{"compound": "SiBrI₂(a) → SiI₂(a) + Br(a) on the Si-terminated (110) face of Mo₅Si₃", "method": "rev-vdW-DF2", "remark": "further bonds break past the saddle", "TS Br···Si distance (bond cleavage) [Å]": 2.77, "absolute value of the transition-state imaginary frequency, frozen slab [cm^-1]": 103, "Q_ads^TS (Bader, net) [e]": -0.66, "E_ZPE(TS) − E_ZPE(IS) [eV]": -0.01}
{"compound": "(101)-oriented α-cristobalite SiO₂ with a single-silanol surface concentration of 4.9 × 10¹⁴ cm⁻²", "system": "C atom (in a molecule with no bond to the surface; bonded to O and Ru; one of 2 alike) of intact adsorbed RuCpEt(CO)2, coverage 0.61 per nm²", "method": "r²SCAN+rVV10", "d_C-O [Å]": 1.15, "d_C-Ru [Å]": 1.85, "vertical position with respect to the top non-H surface atom prior to adsorption [Å]": 2.7}
{"compound": "beta-Ga2O3", "space_group": "C2/m", "system": "Sn on Ga's site next to interstitial H, charge 0, on the Ga site with 6 O at 1.94 to 2.07 Å", "method": "r2SCAN meta-GGA", "remark": "such values missed their lab check", "initial-state O 1s BE shift vs. the perfect crystal (avg. of 2 atoms, 3.5 Å from defect center) [eV]": -0.24}
{"compound": "amorphous 1:1:2 indium-gallium-zinc oxide", "system": "O atom (bonded to 1 In, 1 Ga and 1 Zn; 2.66 Å from the defect) at interstitial H (charge -1; as H on metal; nearest metals Ga at 1.6 Å, In at 2.2 Å, Zn at 2.6 Å, Zn at 2.7 Å and Ga at 3.6 Å)", "method": "HSE06 on r²SCAN geometries", "remark": "such values missed their lab check; a learned potential made the glass; usually not the lowest form at this charge; includes a lasting rearrangement of the glass", "¹⁷O C_Q [MHz]": 4.48}
{"compound": "gas-phase ion-pair formation e⁻ + FeCpEt(CO)2 → FeCpEt(CO)⁻ (rearranged) + CO⁺ + e⁻", "method": "r²SCAN-D4//ωB97X-D3(BJ)", "remark": "not checked against measurements; the double hybrid and the other functionals disagree", "thermodynamic threshold energy at 0 K [eV]": 14.43}
{"compound": "AlClI₃(a) → AlClI₂(a) + I(a) on the Al-terminated (100) face of NiAl", "method": "rev-vdW-DF2", "TS Al···I distance (bond cleavage) [Å]": 4.05, "absolute value of the transition-state imaginary frequency, frozen slab [cm^-1]": 22, "Q_ads^TS (Bader, net) [e]": -2.33, "E_ZPE(TS) − E_ZPE(IS) [eV]": 0.00}
{"compound": "GaNi", "space_group": "No. 221", "system": "brittle cleavage parallel to the (110) crystallographic plane, cut between atomic planes 2.03 Å apart, with Ni and Ga outermost on both sides", "method": "r2SCAN meta-GGA", "cleavage stress σ at an opening of 1.4 Å (unrelaxed) [GPa]": 8.93, "cleavage stress σ at an opening of 1.9 Å (unrelaxed) [GPa]": 3.76, "cleavage stress σ at an opening of 2.6 Å (unrelaxed) [GPa]": 1.54, "cleavage stress σ at an opening of 3.6 Å (unrelaxed) [GPa]": 0.47}
{"compound": "cubic Y2O3", "space_group": "Ia-3", "system": "Zn on Y's site, charge -2, spin 1/2, on the Y site with 6 O at a mean 2.28 Å, about C1 symmetry, nucleus: O with 1 Zn at 2.07 Å and 3 Y at 2.23 to 2.30 Å, 2.07 Å from the atom with the most spin", "method": "HSE06 hybrid DFT", "remark": "this charge is never the stable one", "oxygen-17 hyperfine interaction tensor eigenvalue closest to zero [MHz]": -53.7, "¹⁷O principal hyperfine coupling constant (middle by magnitude) [MHz]": -54.3, "¹⁷O A-tensor eigenvalue of largest magnitude [MHz]": -86.0, "core correction A1c to the ¹⁷O Fermi-contact hyperfine coupling [MHz]": 8.08}
{"compound": "h-BN", "space_group": "P63/mmc", "system": "C on B's site next to a vacancy of B, at the measured lattice, charge 0, spin 1, about Cs symmetry, nucleus: B with 3 N at 1.39 to 1.47 Å, 3.95 Å from the atom with the most spin", "method": "r²SCAN on HSE06 geometries", "remark": "not fully relaxed", "nuclear quadrupole coupling constant of ¹¹B [MHz]": 3.41, "net spin within the atom's Voronoi cell [electrons]": -0.005}
{"compound": "amorphous In-Ga mixed oxide with a molar In-to-Ga ratio of 1:5", "system": "In atom (neighbours O at 2.07, 2.10, 2.16, 2.17, 2.19 and 2.33 Å; nearest metal Ga at 3.11 Å), defect-free, quenched sample 4", "method": "LAK ΔSCF on r²SCAN geometries", "remark": "not checked against measurements; a learned potential made the glass", "EB(In 3d) − ⟨EB(In 3d, defect-free film)⟩ [eV]": -0.29}
{"compound": "bare 4H-SiC(11-20)", "system": "surface C atom (bonded to 3 Si, and to C of the adsorbate; level with the adsorbate-free surface's top heavy atom) beside reacted acetic acid (split into C2H3O2 (on C and Si) and H (on C)), coverage 0.93 per nm²", "method": "PBEsol ΔSCF on r²SCAN+rVV10 geometries", "remark": "other products may be lower", "C 1s binding energy (referenced to the vacuum level of the adsorbate-free surface, calibrated to one measured line) [eV]": 289.26, "carbon 1s core-electron binding energy shift (ΔCEBE) from the same level in the substrate [eV]": 1.16}
{"compound": "monoclinic ZrO₂", "space_group": "No. 14", "system": "Tc(Zr) center, charge -3, spin 1, about C1 symmetry, nucleus: Zr with 7 O at 2.13 to 2.30 Å and 1 Tc at 2.71 Å, 2.71 Å from the atom with the most spin", "method": "PBEsol on HSE06 geometries", "remark": "hardly checked against measurements for such a metal; this charge is never the stable one; the ground state is unsure; the isotropic part lacks core polarization", "anisotropic component (A∥ − A_iso)/2 of the ⁹¹Zr hyperfine tensor [MHz]": 1.07}
{"compound": "monoclinic HfO₂", "system": "S(O)-Ba(Hf), charge -1, spin 1/2, on the O site with 3 Hf at a mean 2.08 Å, about C1 symmetry, nucleus: S with 2 O at 2.31 to 2.54 Å, 3 Hf at 2.45 to 2.71 Å and 1 Ba at 2.97 Å, part of the defect and with the most spin", "method": "DD-PBE0 on HSE06 geometries", "remark": "this charge is never the stable one; the isotropic part lacks core polarization", "A_iso(³³S) [MHz]": 30.4, "³³S axial hyperfine coupling constant b (where A∥ = a + 2b) [MHz]": 60.2}
{"compound": "bilayer of SnSSe (S-Sn-Se from the bottom) on GaSe with its upper layer shifted 5/6 of the cell's long diagonal from AbbA AcB stacking", "system": "sites lettered from the bottom, anions in capitals, strained to a common lattice, AbbA BaC is at 1/3", "method": "r²SCAN+rVV10", "remark": "not checked against measurements", "relative energy ΔE referenced to AbbA BaC stacking [meV per unit cell]": 47.25, "van der Waals gap (distance between facing atomic planes) [Å]": 3.566, "potential step ΔV (upper minus lower vacuum) [mV]": 264.5}
{"compound": "Al₇GaN₈", "space_group": "No. 8", "system": "Gd(Ga) center, an ordered alloy", "method": "r²SCAN with HSE06 band edges + a polaron self-interaction correction", "remark": "such peaks were too low in GaN", "PL peak position for radiative electron capture by the +1 charge state [eV]": 4.01}
{"compound": "Zn₄SeS₃", "space_group": "No. 215", "system": "Bᵢ center, an ordered alloy", "method": "G0W0@r²SCAN + r²SCAN relaxation energies", "remark": "a lower state may be missing; an unsure finite-size correction; the host's gap may be too narrow; not converged with the cell's size; not checked against measurements", "(1+/3+) charge transition level above the VBM [eV]": 1.17}
{"compound": "amorphous Ga-Zn oxide (Ga:Zn = 1:2)", "system": "Zn atom (bonded to 4 O; 3.26 Å from the defect) at an O vacancy (charge 0; the missing O was bonded to 4 Zn; nearest metals Zn at 1.7 Å, Zn at 1.8 Å, Zn at 2.0 Å, Zn at 3.1 Å and Zn at 3.3 Å)", "method": "r2SCAN meta-GGA", "remark": "such values missed their lab check; a learned potential made the glass", "⁶⁷Zn quadrupole coupling C_Q (eQV_zz/h) [MHz]": -10.2, "asymmetry parameter η of the electric field gradient tensor": 0.56}
{"compound": "two-Si-backed N dangling-bond trap near Si₃N₄ on polar-face Al₀.₂₅Ga₀.₇₅N", "system": "5.4 Å into the amorphous Si3N4 from interface 1, the metal face, (0001), of Al0.25Ga0.75N against Si3N4", "method": "HISS", "remark": "one site in one model; the same calculation in HSE06 missed its lab check", "ε(+1/0) − E_VBM, Al₀.₂₅Ga₀.₇₅N [eV]": 2.09, "ε(0/-1) − E_VBM, Al₀.₂₅Ga₀.₇₅N [eV]": 2.39}
{"compound": "gaseous BMe2Ph", "system": "name: dimethyl(phenyl)borane", "method": "PBE0-D3(BJ)//ωB97X-D3(BJ)", "remark": "not checked against measurements", "ionization energy without geometry relaxation [eV]": 9.10, "adiabatic IP [eV]": 8.62}
{"compound": "the transition state of the gas-phase protolysis GeCl4 + CH3C(O)OH → GeCl3OC(CH3)(O) + HCl", "system": "singlet path", "method": "ωB97X-D3(BJ)", "imag. freq. (abs. value) [cm^-1]": 539, "net Hirshfeld charge on the first reactant moiety [e]": -0.14}
{"compound": "an O vacancy with added F near the interface of monoclinic HfO2(001) on amorphous SiO2", "system": "0.7 Å into the monoclinic HfO2 from interface 1", "method": "r2SCAN meta-GGA", "remark": "one site in one model; its rebonding leaves an atom further out short of a bond; the same calculation in HSE06 missed its lab check", "E(+1/-1) − Ev, m-HfO₂ [eV]": 3.99}
{"compound": "amorphous TiSi2O6", "system": "one He atom, at one cell's bottleneck, in a ring of 3 Ti, 4 Si and 7 O atoms, centred 2.07 Å from the nearest atom of the undisturbed glass, closest contact He to O 2.25 Å", "method": "PBE0-D3(BJ) on r²SCAN+rVV10 geometries", "remark": "not checked against measurements; a learned potential made the glass", "energy barrier for permeation from the gas phase to the highest saddle point on the most favourable path through the glass [eV]": 0.25, "migration barrier from the lowest-energy site to the highest saddle point on the most favorable path through the glass [eV]": 0.30}
{"compound": "OH-terminated amorphous InGaZnO₄ (6.9 OH nm⁻²)", "system": "Cl atom (in Cl2Si; bonded to Si; one of 2 alike) of the adsorbed product of the step O-H* + O-SiCl3* → (O)2SiCl2* + HCl (earlier: SiCl4 binds at O-H and loses Cl as HCl), coverage 0.86 per nm²", "method": "PBEsol ΔSCF on r²SCAN+rVV10 geometries", "remark": "its lab check passed, but had no case like this; one small patch, and a learned potential made the glass; the surface is metastable, as it has a lower form; the product may have lower forms", "Cl 2p3/2 binding energy (referenced to the vacuum level of the adsorbate-free surface, calibrated to one measured line) [eV]": 204.77}
{"compound": "bare tetragonal SrTiO3(001), TiO2-ended", "system": "ordered monolayer of the sulfonic acid C8H18O3S (R-SO3H → RSO3* + H*, R = octyl, H* on a surface anion), 4.95 molecules per nm², 3 per cell", "method": "r²SCAN+rVV10 on rev-vdW-DF2 geometries", "remark": "not checked against measurements", "grafting energy per molecule from the vapour onto the ungrafted surface (favourable when negative) [eV]": -2.90}
{"compound": "the reaction Ir(cod)(Cp)* → Ir(cyclo[CCH2CH2CHCHCH2CH2CH])(Cp)* + H* on Ir(100)", "system": "cod: 1,5-cyclooctadiene", "method": "r²SCAN+rVV10//rev-vdW-DF2", "remark": "the same calculation in rev-vdW-DF2 missed its lab check", "activation energy from the adsorbed reactant [eV]": 0.84, "apparent activation energy relative to the gas-phase reactant [eV]": -1.37}
{"compound": "the reaction SiH2Cl2* → SiH2Cl* + Cl* on Si-terminated NbSi2(10-12) precovered with 9.1 Cl per nm²", "system": "1.53 nm² cell", "method": "r²SCAN+rVV10//rev-vdW-DF2", "remark": "the same calculation in rev-vdW-DF2 missed its lab check on clean surfaces' barriers; the layer has a lower arrangement that the search missed; the surface itself rearranges; counts from the reactant's rearranged layer; the top may be too high, as its layer is in a higher form than the reactant's; the search may have missed a lower arrangement of the layer; may include a further rebuilding of the surface; any barrier to entering the layer is left out; only an estimate, as no saddle converged", "apparent activation energy relative to the gas-phase reactant [eV]": 1.60}
{"compound": "amorphous 3:2:1 indium-gallium-zinc oxide", "system": "O atom (bonded to 1 In and 2 Ga at 1.83 to 2.24 Å), defect-free, quenched sample 8", "method": "HSE06 on r²SCAN geometries", "remark": "such values missed their lab check; a learned potential made the glass", "¹⁷O C_Q [MHz]": 5.01}
{"compound": "Cl loss from MoO₂Cl₂* to give MoO₂Cl* and Cl* on the Si-terminated (110) facet of Mo₃Si already carrying 17.7 Mo adatoms per nm²", "system": "1.35 nm² cell", "method": "harmonic transition-state theory on r²SCAN+rVV10//rev-vdW-DF2", "remark": "the same calculation in rev-vdW-DF2 missed its lab check on clean surfaces' barriers; an adsorbed state may be short-lived; it may split as it lands; may be too fast, as any rise to the separated fragments isn't counted", "log10 of the rate constant of the forward reaction in s⁻¹ at 200 °C": 12.0, "log10 of the rate constant of the forward reaction in s⁻¹ at 300 °C": 12.1, "log10 of the rate constant of the forward reaction in s⁻¹ at 400 °C": 12.2}
{"compound": "the first transition state in the aqueous cleavage of the Si-N bond of Si(CH2SiH3)(OH)2-NHSiH3 (a cluster model of SiCN) by HO2⁻ (keeping its O-O bond)", "system": "3 further explicit waters, etchant at 1 mol/L, associative path; at this point: Si-O forms", "method": "ωB97M-V/SMD//B3LYP-D4", "Wiberg bond index of the Si–N bond to the leaving group": 0.76, "partial charge on the central Si from IAO population analysis [e]": 1.76, "IAO charge on the leaving N [e]": -1.18, "Wiberg index of the developing Si···O bond": 0.15}
{"compound": "anatase TiO₂", "system": "Pd(Ti) center", "method": "DD-RSH-CAM", "zero-phonon line for hole capture in charge state -1 [eV]": 2.65, "relaxation energy E_rel (hole capture, initial charge -1) [eV]": 1.06, "mean energy of the phonons coupled to hole capture by a centre of charge -1 [meV]": 84, "lower-bound estimate of the Huang–Rhys parameter S for hole trapping in charge state -1": 12.7, "ΔEb (classical, nonradiative hole capture, q = -1) [eV]": 0.60, "vertical emission energy for radiative hole capture by the -1 state [eV]": 1.59}
{"compound": "bare Rh(111)", "system": "band of the symmetric C-H stretch of CH3 bonded to Si (3 modes per cell) at the reacting site after the step SiMe3(NMe2) → SiMe3* + NMe2*, 1.0 nm² cell", "method": "rev-vdW-DF2", "remark": "the product may have lower forms", "average bond length for the stretching mode [Å]": 1.106}
{"compound": "GaN(0001) with three Cl for every four top Ga atoms", "system": "reaction Ga(NH2)* + Cl* + NH3(g) → Ga(NH2)2* + HCl(g) at a top Ga atom (originally bonded to 3 N and 2 Cl), 1.05 nm² cell", "method": "ωB97M-V//r²SCAN+rVV10", "remark": "not checked against measurements; a state may be metastable; the polar slab has an unscreened field", "reaction energy of ligand uptake [eV]": 0.68}